Calculations on neutral C in an interstitial position in fluorite-type lutetium dihydride (space group Fm-3m, no. 225) (in the lutetium-rich limit, using a cell of 24 atoms) with PBEsol yield a ΔE_f of 1.52 eV.
With PBEsol, we obtain for a neutral P vacancy in GaAlPSb (space group R3m, no. 160) (relative to the pure elements, supercell of 28 atoms) (remark: doubtful: it includes the strain energy of another functional's geometry) a ΔE_f of 2.97 eV.
Calculations on neutral Li in an interstitial position in cubic boron phosphide (in the phosphorus-rich limit, using a cell of 54 atoms) with PBE+D3(BJ) (remark: doubtful: it includes the strain energy of another functional's geometry) yield a ΔE_f of 1.44 eV.
With SevenNet-0 (machine-learned potential), we obtain for a neutral Y vacancy (site 3 of 3) in Y3Sc2GaN6 (space group P3m1) (36-atom cell, from the pure elements) a ΔE_f of 6.48 eV.
With PET-OMAD-S (machine-learned potential), we obtain for a neutral P vacancy (site 2 of 3) in Ga2PAs (space group Pm, no. 6) (relative to the pure elements, supercell of 24 atoms) a ΔE_f of 2.98 eV.
With SCAN, we obtain for a neutral H interstitial in rock-salt PbTe (space group Fm-3m) (32-atom cell, Te-rich) (remark: doubtful: it includes the strain energy of another functional's geometry) a ΔE_f of 1.66 eV.
With LDA, we obtain for a neutral Ga vacancy in GaAlAsBi (space group R3m, no. 160) (relative to the pure elements, supercell of 28 atoms) a ΔE_f of 1.67 eV.
With PBE, we obtain for neutral Ga on the Sc site in ScGaN2 (space group R-3m, no. 166) (relative to the pure elements, supercell of 28 atoms) a ΔE_f of 3.74 eV.
With LDA, we obtain for a neutral Nb-on-Mo antisite in NbMoB4 (space group Pmmm) (24-atom cell, from the pure elements) (remark: doubtful: it includes the strain energy of another functional's geometry) a ΔE_f of -1.38 eV.
Calculations on a neutral P vacancy in gallium phosphide (GaP) (space group R-3m, no. 166) (P-rich chemical potentials, 28 atoms per supercell, biaxial ε_∥ = +0.75% in (0001)) with PW91 (remark: doubtful: it includes the strain energy of another functional's geometry) yield a ΔE_f of 2.33 eV.
Calculations on a neutral Cu interstitial in WMoSe4 (space group P-6m2) (24-atom cell, from the pure elements) with r2SCAN (remark: doubtful: it includes the strain energy of another functional's geometry) yield a ΔE_f of 2.19 eV.
Calculations on a neutral S vacancy (site 8 of 8) in CdZn7S8 (space group P3m1) (48-atom cell, from the pure elements) with BLYP+D3(BJ) (remark: doubtful: it includes the strain energy of another functional's geometry) yield a ΔE_f of 3.64 eV.